* titanium disilicide [Cmcm, #63], freestanding 4.96 nm (010) film, slab of 36 atomic layers cleaved to leave Si 1.99 Å above the underlying Ti plane on each face: r²SCAN (remark: this method missed its lab check on elements' work functions) Φ 5.19 eV
* initially bare Rh(100), after adsorbing 7.0 S per nm², 1.15 nm² cell: rev-vdW-DF2//r2SCAN+rVV10 (remark: its electronic state is in doubt; r2SCAN+rVV10 missed its lab check on level shifts; r2SCAN+rVV10's magnetism here may be an artefact) electron work function 5.23 eV, ΔΦ relative to the unmodified surface -0.15 eV
* initially bare cubic TaN(100), after replacing 1.3 N per nm² by 2 O each, 0.77 nm² cell: r2SCAN+rVV10 (remark: a rebuilt layer, which a real surface needn't reach; r2SCAN+rVV10's magnetism here may be an artefact; the starting surface has a lower form) electron work function 3.89 eV, ΔΦ relative to the unmodified surface 0.77 eV
* Al3Pt2 [P-3m1, #164], freestanding 0.52 nm (0001) film, slab of 5 atomic layers cleaved to leave Al 0.97 Å above the underlying Pt plane on each face: PBEsol on rescaled r2SCAN geometries (remark: this method missed its lab check on elements' work functions) Φ 4.45 eV